## anti-CdI2-type tantalum hemicarbide
r²SCAN results
density of states within about 0.2 eV of the Fermi level: 0.226 states/eV per atom

## chalcopyrite CuGaS2 (space group I-42d), (110) surface, 11.3 Å film
GLLB-SC results
calculated smallest direct gap: 2.866 eV
expt.: bulk CuGaS2 (chalcopyrite, I-42d): band gap = 2.5 eV

## TaNi3 (space group Pmmn), (100) surface, 6.4 Å film
PBE results
surface energy: 2.20 J/m2

## Hf2ZrTiS8 (space group C2/m)
PBE+D3(BJ) results
energy of formation: -1.60 eV/atom

## Ta3Br6Cl2, atomically thin sheet
PBEsol results
energy of formation: -1.06 eV/atom

## wurtzite gallium antimonide
PBEsol results
volume: 28.5 Å³/atom

## rutile SnO2 (space group P42/mnm), (001) surface, 4.8 Å film
HSE06@PBE results
ionization energy: 7.62 eV
expt.: SnO2 (P42/mnm): ionisation energy = 7.9 eV

## rutile titanium dioxide, point defect Cl_O, sublattice concentration 1/16
PBEsol results
lattice constant a: 4.675 Å
lattice constant c: 2.977 Å
mean distance from the doped site to its 3 nearest neighbours: 2.370 Å
change in volume per atom: 4.708 %

## MgZn2Te3 (space group Imm2), neutral Te vacancy (next to 2 Mg and 2 Zn), 30-atom cell, from the pure elements
r²SCAN+rVV10 results
defect formation energy: 3.48 eV

## Pb6SnGeI16, atomically thin sheet
HSE06 results
electron affinity: 3.57 eV

## ZrTiSi2, (100)-cut slab, approximately 7 Å thick, indexed in the ordered unit cell, with Co on the outermost Ti sites
PBE results
remark: doubtful: the average over energy may be far from the value at the Fermi level itself, and can even change the other way
density of states within about 0.2 eV of the Fermi level: 0.589 states/eV per atom

## W2Mo (space group Fmmm), (001) surface, 6.7 Å film
PBEsol results
work function: 4.97 eV